Relaxed structures from a DFT study of interstitial O near the interface of amorphous HfO2 on amorphous InGaZn4O7

They can include metastable forms and reference structures, such as a clean host or a free molecule. Learned potentials proposed many of the starting structures, and made any amorphous part.

A periodic cell (Ga11Hf40In11O158Zn44), relaxed in r2SCAN:
264
Lattice="11 0 0 0 11 0 0 0 26.5684" pbc="T T T"
O 9.801 9.761 0.139
O 4.426 8.619 0.159
O 10.911 7.143 0.516
O 2.957 6.502 0.666
In 1.463 2.568 0.837
O 6.822 8.994 0.916
Zn 7.368 7.123 1.085
Zn 0.284 10.879 1.098
O 6.185 5.571 1.294
Zn 5.825 1.86 1.434
O 1.286 4.529 1.48
Zn 2.883 8.371 1.456
O 1.906 9.969 1.548
O 5.205 10.998 1.537
O 9.736 9.636 1.647
In 7.84 10.631 1.679
O 10.852 1.659 2.007
Zn 4.427 5.993 1.974
Zn 3.358 0.083 2.18
Zn 10.195 7.734 2.232
O 7.726 1.558 2.382
O 2.613 1.877 2.472
Zn 5.548 9.107 2.496
O 5.331 3.327 2.56
O 8.896 4.165 2.694
Zn 6.912 4.388 2.69
Ga 9.289 2.401 2.791
O 8.402 7.219 2.804
O 4.25 7.79 2.887
Zn 1.464 5.184 3.24
O 3.434 5.435 3.629
O 7.005 9.945 3.628
Zn 0.972 1.851 3.714
O 0.103 6.514 3.68
In 3.708 3.23 3.763
O 3.978 10.583 4.027
O 10.222 9.146 4.085
In 9.003 5.702 4.176
Zn 5.765 0.233 4.418
O 9.952 1.879 4.517
O 1.694 3.536 4.456
Zn 8.221 8.679 4.451
O 7.048 4.888 4.628
Ga 3.625 7.062 4.604
O 2.183 8.349 4.593
Ga 0.404 7.94 4.839
Zn 10.128 10.945 4.76
O 5.013 2.07 5.032
O 1.27 0.318 5.092
Ga 2.721 10.035 5.177
Zn 6.351 3.368 5.486
O 8.25 7.196 5.701
O 5.03 7.392 5.739
Zn 1.03 4.688 5.947
O 10.031 4.958 5.89
Zn 9.552 3.06 6.12
Zn 6.504 6.152 6.117
O 8.879 10.435 6.157
O 2.351 6.088 6.293
O 5.987 10.863 6.413
Ga 1.18 1.355 6.649
O 0.093 7.914 6.644
O 7.752 2.442 6.745
Zn 4.659 1.323 6.777
Zn 5.346 9 6.766
O 0.44 2.99 6.941
O 5.336 4.511 6.885
O 3.28 9.515 6.894
Ga 7.663 0.529 6.967
O 2.846 1.156 7.417
In 9.447 6.578 7.357
Zn 10.17 9.566 7.38
Zn 3.697 5.304 7.482
Zn 1.975 7.651 7.594
O 0.135 0.274 7.721
O 7.611 5.537 7.989
In 6.573 3.669 8.427
O 6.338 8.358 8.362
O 5.229 2.034 8.508
Ga 2.652 10.471 8.476
Zn 0.634 3.888 8.733
O 10.677 5.57 8.748
O 7.69 0.294 8.775
O 9.386 8.396 8.771
O 2.594 4.155 8.889
O 3.497 6.906 8.852
O 1.482 9.082 8.884
Zn 3.311 2.37 9.211
Ga 0.233 0.929 9.451
Zn 4.624 8.375 9.467
Zn 5.734 0.567 9.644
In 6.722 6.476 9.623
O 4.192 10.269 9.598
O 2.036 0.79 9.846
O 10.655 2.598 9.811
In 7.695 9.36 9.815
O 5.34 4.902 10.032
In 10.942 8.947 10.326
Zn 8.263 1.37 10.436
O 7.364 3.134 10.411
In 3.286 5.517 10.448
O 10.098 10.882 10.391
Ga 10.271 5.925 10.479
O 8.421 6.132 10.888
O 6.04 8.011 10.873
O 4.08 2.105 11.035
O 0.531 7.113 11.091
O 6.896 10.999 11.11
Zn 5.574 3.364 11.364
O 8.929 8.875 11.509
In 3.318 10.991 11.529
Zn 8.406 4.279 11.642
O 10.407 4.554 11.726
Zn 10.76 2.634 11.772
O 1.576 9.799 11.928
O 2.277 4.599 12.066
O 3.707 6.892 12.097
Zn 2.066 7.962 12.178
Zn 9.401 10.637 12.249
O 9.076 1.608 12.296
Zn 2.741 2.676 12.384
Zn 8.292 7.395 12.557
Ga 5.156 7.954 12.595
O 4.698 9.746 12.587
O 1.018 1.829 12.955
Zn 6.366 10.787 12.951
Zn 0.562 5.457 13.063
O 5.136 4.019 13.159
O 6.542 7.02 13.42
O 3.704 0.948 13.451
O 8.173 4.11 13.563
Zn 3.479 5.136 13.596
Zn 1.044 10.866 13.68
O 6.536 1.625 13.779
O 1.393 7.119 13.78
Ga 8.268 2.28 13.872
O 9.553 6.663 13.872
O 10.208 9.973 13.869
Zn 6.471 5.082 13.986
Zn 10.747 8.125 14.319
O 7.16 9.583 14.268
O 2.947 3.217 14.381
O 10.932 4.271 14.621
Zn 4.072 10.268 14.596
Hf 4.798 2.244 14.665
O 4.516 8.205 14.707
O 2.186 9.72 14.872
Hf 1.133 2.694 14.969
O 9.327 1.53 15.175
Hf 9.281 5.255 15.331
O 3.116 5.758 15.42
Hf 2.582 7.713 15.425
Hf 8.739 10.327 15.354
Hf 6.507 7.84 15.524
O 0.981 0.853 15.572
O 7.268 5.891 15.61
O 4.754 0.693 16.006
O 5.113 3.77 16.023
O 0.644 7.955 16.147
O 8.47 8.342 16.093
O 8.202 3.751 16.221
O 7.522 0.477 16.504
O 10.235 10.008 16.615
O 1.838 3.312 16.792
Hf 1.305 10.281 16.845
O 5.384 6.575 17.006
O 5.871 9.11 16.987
Hf 3.397 4.627 17.099
O 9.821 6.022 17.11
Hf 8.73 2.059 17.22
O 2.899 8.781 17.189
Hf 6.611 4.715 17.371
Hf 10.093 8.029 17.447
Hf 5.847 0.075 17.64
O 1.951 0.702 18.05
O 10.261 3.515 18.05
Hf 4.467 7.922 18.187
O 10.174 1.038 18.277
O 7.254 2.877 18.33
O 2.975 6.223 18.276
Hf 0.922 2.309 18.498
O 4.896 4.268 18.486
O 0.313 9.398 18.626
O 7.697 5.811 18.736
O 8.741 8.659 18.89
O 7.529 0.313 18.961
O 4.763 9.872 18.958
O 5.1 1.488 19.187
O 2.334 3.796 19.206
Hf 9.58 5.102 19.172
O 0.304 6.843 19.293
Hf 9.382 10.596 19.525
O 5.645 7.4 19.811
Hf 4.205 3.232 20.08
Hf 1.865 5.672 20.06
Hf 7.229 1.978 20.307
Hf 7.664 7.669 20.272
Hf 1.099 8.767 20.329
O 8.672 3.621 20.371
O 0.655 1.995 20.503
O 2.798 7.581 20.54
O 2.405 10.324 20.479
Hf 4.365 10.967 20.533
O 10.972 4.669 20.717
O 9.004 1.093 20.84
O 9 6.398 20.921
O 10.907 10.344 21.024
O 5.919 3.405 21.094
O 3.349 1.665 21.177
O 3.609 5.027 21.157
O 8.345 9.504 21.239
O 6.176 0.51 21.41
Hf 10.036 2.718 21.556
Hf 4.691 7.366 21.641
Hf 1.61 0.692 21.814
O 4.705 9.439 21.87
O 10.987 8.008 22.012
O 6.696 7.985 22.138
O 1.438 5.98 22.273
Hf 10.264 5.88 22.434
O 5.755 5.866 22.621
O 7.874 2.507 22.658
Hf 9.835 9.852 22.749
Hf 6.561 10.042 22.72
O 10.874 1.154 22.922
O 1.855 9.736 22.938
O 1.784 3.328 22.981
Hf 6.575 4.047 22.959
Hf 3.017 4.744 23.134
O 10.327 3.934 23.178
O 3.569 7.248 23.341
O 8.281 5.455 23.421
Hf 1.545 7.77 23.433
O 4.65 3.483 23.616
O 8.279 10.85 23.571
O 8.827 8.211 23.684
O 2.366 1.039 23.767
Hf 7.091 7.046 24.045
O 5.742 0.576 24.216
O 0.001 6.655 24.42
Hf 0.59 2.476 24.461
O 6.043 8.872 24.503
O 10.909 9.511 24.485
Hf 7.789 1.497 24.659
Hf 4.073 1.902 24.836
Zn 9.167 4.128 24.874
O 2.503 5.659 24.892
O 7.2 3.558 24.965
Hf 1.877 10.44 24.953
O 9.578 2.096 25.078
O 5.592 6.103 25.225
O 2.185 8.417 25.273
Hf 3.922 7.176 25.473
Hf 9.857 8.022 25.496
O 2.424 2.903 25.602
O 3.687 0.021 25.741
O 0.023 4.102 25.74
O 8.179 6.982 25.867
O 0.85 0.87 26.008
Hf 5.58 10.184 26.051
Zn 5.928 4.415 26.246
O 7.263 0.444 26.344
O 5.108 2.629 26.361
Hf 1.103 5.669 26.394

A periodic cell (Ga11Hf40In11O158Zn44), relaxed in r2SCAN:
264
Lattice="11 0 0 0 11 0 0 0 26.5684" pbc="T T T"
O 4.492 8.563 0.148
O 10.861 7.057 0.579
O 2.952 6.506 0.669
In 1.552 2.511 0.827
O 6.827 8.973 0.945
Zn 0.152 10.755 1.009
Zn 7.346 7.106 1.139
O 9.675 9.508 1.139
O 6.169 5.55 1.299
O 1.983 10.026 1.265
Zn 5.908 1.825 1.448
Zn 2.946 8.403 1.449
O 1.334 4.462 1.478
O 5.265 10.977 1.576
In 7.981 10.555 1.668
O 10.89 1.587 2.008
Zn 4.428 6.005 1.984
Zn 3.394 0.076 2.123
Zn 10.136 7.916 2.23
O 7.79 1.498 2.342
O 2.665 1.857 2.476
Zn 5.586 9.117 2.541
O 5.396 3.274 2.6
O 8.919 4.14 2.68
Zn 6.942 4.375 2.691
Ga 9.332 2.374 2.761
O 8.391 7.231 2.831
O 4.26 7.799 2.888
Zn 1.462 5.166 3.231
O 3.443 5.426 3.618
O 7.053 9.956 3.636
Zn 1 1.829 3.693
O 0.116 6.501 3.671
In 3.738 3.224 3.757
O 10.261 9.154 4.002
O 3.985 10.576 3.997
In 9.045 5.702 4.148
Zn 5.778 0.243 4.385
O 1.718 3.516 4.446
O 9.97 1.875 4.511
Zn 8.226 8.69 4.496
O 7.091 4.879 4.628
Ga 3.62 7.045 4.615
O 2.195 8.354 4.565
Zn 10.143 10.943 4.734
Ga 0.417 7.934 4.806
O 5.027 2.059 5.04
O 1.284 0.306 5.085
Ga 2.742 10.033 5.166
Zn 6.373 3.357 5.47
O 8.274 7.192 5.706
O 5.05 7.383 5.722
Zn 1.052 4.686 5.925
O 10.054 4.956 5.88
Zn 9.569 3.059 6.101
Zn 6.528 6.142 6.101
O 8.899 10.402 6.129
O 2.384 6.094 6.264
O 6.005 10.849 6.393
Ga 1.192 1.356 6.634
O 0.11 7.92 6.613
O 7.771 2.424 6.733
Zn 5.367 8.989 6.746
Zn 4.678 1.306 6.777
Ga 7.685 0.508 6.943
O 0.465 2.996 6.932
O 5.352 4.507 6.874
O 3.295 9.501 6.883
In 9.468 6.572 7.347
O 2.857 1.143 7.405
Zn 10.204 9.564 7.375
Zn 3.716 5.306 7.478
Zn 1.994 7.663 7.57
O 0.123 0.295 7.706
O 7.63 5.526 7.985
In 6.588 3.66 8.414
O 6.35 8.351 8.35
O 5.237 2.028 8.506
Ga 2.665 10.472 8.466
Zn 0.648 3.89 8.723
O 10.695 5.574 8.742
O 7.7 0.283 8.757
O 3.5 6.909 8.842
O 9.405 8.396 8.762
O 2.61 4.159 8.882
O 1.475 9.096 8.857
Zn 3.321 2.371 9.206
Ga 0.24 0.936 9.439
Zn 4.636 8.374 9.452
Zn 5.747 0.558 9.633
In 6.733 6.471 9.609
O 4.199 10.267 9.591
O 2.044 0.793 9.834
O 10.673 2.607 9.812
In 7.71 9.356 9.801
O 5.345 4.905 10.027
In 10.952 8.956 10.32
Zn 8.273 1.368 10.423
O 7.369 3.131 10.404
In 3.293 5.521 10.447
O 10.103 10.892 10.383
Ga 10.283 5.928 10.472
O 8.431 6.135 10.879
O 6.053 8.011 10.859
O 4.078 2.112 11.036
O 0.543 7.119 11.076
O 6.908 10.998 11.102
Zn 5.576 3.369 11.361
In 3.32 0 11.526
O 8.939 8.88 11.502
Zn 8.414 4.279 11.629
O 10.414 4.56 11.723
Zn 10.769 2.638 11.773
O 1.577 9.807 11.92
O 2.284 4.607 12.07
O 3.712 6.904 12.089
Zn 2.071 7.97 12.165
Zn 9.403 10.644 12.243
O 9.079 1.617 12.289
Zn 2.743 2.68 12.391
Zn 8.293 7.399 12.543
Ga 5.164 7.964 12.574
O 4.702 9.753 12.578
Zn 6.365 10.797 12.944
O 1.018 1.832 12.971
Zn 0.566 5.463 13.06
O 5.137 4.029 13.158
O 6.543 7.04 13.417
O 3.71 0.955 13.454
O 8.172 4.12 13.553
Zn 3.478 5.135 13.612
Zn 1.037 10.883 13.686
O 6.533 1.633 13.779
O 1.389 7.132 13.765
Ga 8.263 2.288 13.857
O 9.551 6.677 13.863
O 10.201 9.99 13.871
Zn 6.472 5.099 13.973
Zn 10.742 8.14 14.31
O 7.146 9.602 14.281
O 2.95 3.225 14.382
O 10.933 4.282 14.624
Zn 4.072 10.281 14.598
Hf 4.8 2.252 14.678
O 4.512 8.225 14.715
O 2.177 9.746 14.873
Hf 1.139 2.712 14.986
O 9.309 1.534 15.169
Hf 9.274 5.268 15.318
O 3.097 5.77 15.438
Hf 2.573 7.729 15.406
Hf 8.729 10.338 15.366
Hf 6.5 7.855 15.527
O 0.976 0.881 15.614
O 7.258 5.904 15.602
O 4.756 0.7 16.016
O 5.099 3.782 16.033
O 0.639 7.955 16.134
O 8.459 8.352 16.097
O 8.195 3.768 16.214
O 7.524 0.476 16.541
O 10.238 10.006 16.608
O 1.849 3.315 16.808
Hf 1.301 10.285 16.855
O 5.368 6.572 17.002
O 5.865 9.109 17.02
Hf 3.388 4.655 17.13
O 9.81 6.027 17.096
Hf 8.736 2.078 17.203
O 2.888 8.776 17.179
Hf 6.603 4.723 17.364
Hf 10.093 8.029 17.441
Hf 5.828 0.079 17.673
O 1.942 0.672 18.117
O 10.255 3.519 18.052
Hf 4.459 7.928 18.18
O 10.157 1.035 18.273
O 7.243 2.856 18.313
O 2.982 6.242 18.337
Hf 0.91 2.3 18.513
O 4.894 4.279 18.497
O 0.331 9.385 18.614
O 7.687 5.825 18.725
O 8.75 8.658 18.893
O 7.478 0.263 19.005
O 4.668 9.89 18.971
O 5.087 1.486 19.199
O 2.314 3.813 19.208
Hf 9.573 5.113 19.168
O 0.277 6.817 19.272
Hf 9.359 10.606 19.544
O 5.634 7.429 19.809
Hf 4.188 3.232 20.081
Hf 1.826 5.656 20.104
Hf 7.207 1.979 20.287
Hf 7.662 7.683 20.269
Hf 1.061 8.76 20.335
O 8.636 3.648 20.359
O 0.614 2.019 20.512
Hf 4.327 10.966 20.578
O 10.935 4.686 20.731
O 2.73 7.554 20.652
O 8.985 1.128 20.814
O 2.384 10.255 20.783
O 8.967 6.398 20.936
O 10.879 10.355 21.014
O 3.301 1.677 21.121
O 5.898 3.38 21.108
O 3.562 4.969 21.215
O 8.391 9.498 21.263
O 6.141 0.51 21.413
Hf 9.991 2.765 21.572
Hf 4.706 7.355 21.65
Hf 1.557 0.782 21.885
O 4.69 9.421 21.917
O 0.018 7.935 21.962
O 6.715 8.016 22.144
O 1.394 5.888 22.346
O 5.856 5.873 22.547
Hf 10.201 5.934 22.478
O 7.908 2.529 22.656
Hf 6.58 10.055 22.714
Hf 9.911 9.816 22.789
O 1.767 3.139 22.935
O 10.836 1.222 22.961
Hf 6.571 4.04 22.957
O 10.334 3.974 23.199
Hf 2.928 4.639 23.166
O 3.607 7.135 23.323
O 1.108 9.749 23.288
Hf 1.59 7.692 23.439
O 8.299 5.443 23.465
O 8.298 10.856 23.507
O 4.649 3.502 23.611
O 2.588 0.818 23.722
O 8.957 8.106 23.678
Hf 7.105 7.046 24.026
O 5.783 0.591 24.214
Hf 0.513 2.52 24.511
O 0.04 6.822 24.494
O 6.138 8.887 24.511
Hf 7.809 1.464 24.653
Hf 4.143 1.901 24.839
Zn 9.124 4.15 24.898
O 2.447 5.679 24.884
O 7.178 3.523 24.953
O 10.038 10.047 25.018
O 9.555 2.14 25.146
O 2.442 8.483 25.118
Hf 2.016 10.481 25.145
O 5.627 6.057 25.164
O 2.445 2.93 25.508
Hf 3.951 7.112 25.481
Hf 9.764 8.037 25.649
O 10.988 4.162 25.728
O 0.232 9.523 25.709
O 3.806 0.104 25.881
O 8.126 6.949 25.906
O 0.876 0.985 26.023
Hf 5.648 10.153 26.099
O 7.338 0.383 26.326
Zn 5.95 4.399 26.253
O 5.129 2.625 26.402
Hf 1.09 5.663 26.449

A periodic cell (Ga11Hf40In11O158Zn44), relaxed in r2SCAN:
264
Lattice="11 0 0 0 11 0 0 0 26.5684" pbc="T T T"
O 4.491 8.564 0.149
O 10.861 7.057 0.58
O 2.952 6.507 0.67
In 1.553 2.511 0.829
O 6.827 8.974 0.946
Zn 0.152 10.755 1.011
Zn 7.346 7.107 1.141
O 9.675 9.508 1.14
O 6.169 5.551 1.3
O 1.983 10.027 1.268
Zn 5.907 1.826 1.45
O 1.335 4.462 1.48
Zn 2.945 8.404 1.45
O 5.265 10.978 1.577
In 7.981 10.555 1.669
O 10.89 1.587 2.009
Zn 4.428 6.006 1.985
Zn 3.394 0.076 2.124
Zn 10.136 7.917 2.231
O 7.79 1.499 2.344
O 2.665 1.858 2.477
Zn 5.586 9.117 2.542
O 5.396 3.275 2.601
O 8.919 4.14 2.681
Zn 6.942 4.375 2.692
Ga 9.332 2.375 2.763
O 8.391 7.232 2.832
O 4.26 7.799 2.89
Zn 1.461 5.166 3.232
O 3.442 5.426 3.619
O 7.053 9.957 3.638
Zn 1 1.829 3.695
O 0.116 6.501 3.672
In 3.738 3.224 3.759
O 10.261 9.155 4.003
O 3.985 10.576 3.999
In 9.045 5.702 4.149
Zn 5.778 0.243 4.387
O 1.718 3.517 4.447
O 9.97 1.876 4.512
Zn 8.226 8.691 4.497
O 7.091 4.879 4.629
Ga 3.62 7.046 4.616
O 2.194 8.354 4.567
Zn 10.143 10.943 4.735
Ga 0.417 7.935 4.807
O 5.027 2.059 5.041
O 1.283 0.306 5.086
Ga 2.742 10.033 5.168
Zn 6.373 3.358 5.471
O 8.274 7.193 5.707
O 5.05 7.383 5.724
Zn 1.052 4.686 5.926
O 10.053 4.956 5.882
Zn 9.568 3.06 6.102
Zn 6.528 6.143 6.102
O 8.899 10.403 6.13
O 2.384 6.095 6.266
O 6.004 10.849 6.394
Ga 1.191 1.356 6.635
O 0.11 7.921 6.615
O 7.771 2.425 6.734
Zn 5.367 8.989 6.748
Zn 4.678 1.306 6.778
Ga 7.685 0.509 6.944
O 0.465 2.996 6.934
O 5.352 4.507 6.875
O 3.294 9.501 6.885
In 9.468 6.572 7.348
O 2.857 1.143 7.405
Zn 10.203 9.565 7.376
Zn 3.716 5.306 7.479
Zn 1.994 7.664 7.572
O 0.123 0.295 7.707
O 7.63 5.526 7.986
In 6.588 3.66 8.415
O 6.35 8.351 8.352
O 5.237 2.029 8.508
Ga 2.665 10.472 8.467
Zn 0.648 3.89 8.724
O 10.695 5.574 8.743
O 7.7 0.283 8.758
O 3.5 6.909 8.844
O 9.405 8.397 8.763
O 2.61 4.16 8.883
O 1.475 9.096 8.858
Zn 3.321 2.371 9.207
Ga 0.24 0.937 9.441
Zn 4.636 8.374 9.454
Zn 5.747 0.558 9.635
In 6.733 6.472 9.61
O 4.199 10.268 9.593
O 2.044 0.793 9.835
O 10.673 2.607 9.813
In 7.71 9.357 9.802
O 5.345 4.905 10.028
In 10.951 8.957 10.322
Zn 8.273 1.369 10.424
O 7.369 3.132 10.405
In 3.293 5.522 10.448
O 10.103 10.893 10.385
Ga 10.282 5.929 10.473
O 8.43 6.136 10.88
O 6.053 8.011 10.861
O 4.077 2.112 11.038
O 0.542 7.12 11.078
O 6.908 10.999 11.103
Zn 5.576 3.369 11.362
In 3.32 0 11.527
O 8.939 8.88 11.503
Zn 8.414 4.28 11.631
O 10.414 4.561 11.725
Zn 10.769 2.638 11.774
O 1.577 9.807 11.921
O 2.284 4.608 12.072
O 3.712 6.904 12.091
Zn 2.071 7.971 12.166
Zn 9.403 10.645 12.244
O 9.079 1.618 12.29
Zn 2.743 2.681 12.392
Zn 8.293 7.4 12.545
Ga 5.164 7.965 12.576
O 4.701 9.754 12.579
Zn 6.365 10.798 12.945
O 1.018 1.833 12.972
Zn 0.566 5.464 13.061
O 5.137 4.029 13.16
O 6.543 7.04 13.418
O 3.709 0.956 13.456
O 8.172 4.12 13.554
Zn 3.478 5.136 13.614
Zn 1.036 10.884 13.687
O 6.533 1.633 13.78
O 1.389 7.133 13.767
Ga 8.263 2.289 13.858
O 9.551 6.677 13.864
O 10.201 9.991 13.872
Zn 6.472 5.1 13.974
Zn 10.741 8.141 14.311
O 7.146 9.603 14.282
O 2.95 3.226 14.384
O 10.933 4.283 14.625
Zn 4.072 10.281 14.599
Hf 4.8 2.252 14.68
O 4.512 8.225 14.716
O 2.176 9.746 14.874
Hf 1.139 2.713 14.987
O 9.309 1.535 15.171
Hf 9.274 5.269 15.319
O 3.096 5.771 15.439
Hf 2.573 7.729 15.407
Hf 8.729 10.339 15.367
Hf 6.499 7.855 15.529
O 0.976 0.881 15.615
O 7.257 5.905 15.603
O 4.756 0.701 16.017
O 5.099 3.783 16.034
O 0.638 7.956 16.135
O 8.458 8.353 16.099
O 8.195 3.769 16.215
O 7.524 0.477 16.542
O 10.237 10.007 16.609
O 1.849 3.316 16.809
Hf 1.3 10.286 16.856
O 5.368 6.573 17.003
O 5.864 9.11 17.021
Hf 3.388 4.656 17.131
O 9.81 6.027 17.097
Hf 8.736 2.079 17.204
O 2.887 8.777 17.18
Hf 6.602 4.724 17.365
Hf 10.092 8.03 17.443
Hf 5.828 0.08 17.674
O 1.941 0.673 18.118
O 10.255 3.52 18.053
Hf 4.459 7.929 18.181
O 10.157 1.036 18.274
O 7.242 2.857 18.314
O 2.981 6.243 18.338
Hf 0.909 2.301 18.514
O 4.894 4.279 18.498
O 0.331 9.386 18.615
O 7.687 5.826 18.727
O 8.75 8.659 18.895
O 7.478 0.264 19.006
O 4.668 9.891 18.973
O 5.086 1.486 19.2
O 2.314 3.814 19.209
Hf 9.572 5.114 19.17
O 0.277 6.818 19.274
Hf 9.359 10.606 19.545
O 5.633 7.43 19.81
Hf 4.188 3.233 20.083
Hf 1.826 5.657 20.105
Hf 7.206 1.98 20.288
Hf 7.662 7.684 20.27
Hf 1.06 8.761 20.336
O 8.635 3.649 20.36
O 0.614 2.02 20.513
Hf 4.327 10.967 20.579
O 10.935 4.687 20.733
O 2.73 7.555 20.653
O 8.985 1.129 20.815
O 2.383 10.256 20.783
O 8.966 6.399 20.937
O 10.878 10.356 21.015
O 3.3 1.677 21.123
O 5.898 3.381 21.11
O 3.562 4.97 21.216
O 8.391 9.498 21.265
O 6.141 0.511 21.414
Hf 9.99 2.766 21.573
Hf 4.706 7.356 21.651
Hf 1.556 0.783 21.886
O 4.689 9.422 21.918
O 0.017 7.936 21.964
O 6.715 8.017 22.145
O 1.393 5.889 22.347
O 5.856 5.874 22.549
Hf 10.2 5.935 22.48
O 7.908 2.529 22.657
Hf 6.58 10.056 22.716
Hf 9.91 9.817 22.79
O 1.767 3.141 22.937
O 10.836 1.223 22.962
Hf 6.571 4.041 22.959
O 10.334 3.975 23.201
Hf 2.928 4.64 23.168
O 3.607 7.136 23.324
O 1.108 9.75 23.289
Hf 1.59 7.693 23.441
O 8.299 5.443 23.467
O 8.297 10.856 23.509
O 4.648 3.503 23.612
O 2.588 0.819 23.723
O 8.956 8.107 23.68
Hf 7.105 7.046 24.027
O 5.783 0.592 24.215
Hf 0.513 2.521 24.512
O 0.04 6.823 24.495
O 6.137 8.887 24.512
Hf 7.808 1.465 24.654
Hf 4.143 1.902 24.84
Zn 9.124 4.151 24.899
O 2.446 5.68 24.886
O 7.178 3.523 24.955
O 10.039 10.048 25.019
O 9.554 2.141 25.147
O 2.442 8.484 25.119
Hf 2.015 10.482 25.146
O 5.626 6.058 25.166
O 2.444 2.931 25.51
Hf 3.951 7.113 25.483
O 10.987 4.163 25.729
Hf 9.764 8.038 25.65
O 0.232 9.522 25.711
O 3.805 0.105 25.882
O 8.126 6.95 25.908
O 0.876 0.986 26.024
Hf 5.647 10.154 26.1
O 7.338 0.383 26.328
Zn 5.95 4.4 26.255
O 5.128 2.626 26.403
Hf 1.09 5.663 26.451
